Calculated properties

compound  symmetry  method  shortest distance from Zn to another atom [Å]
monoclinic Mg1 Zn2  C2/c  r2SCAN  2.691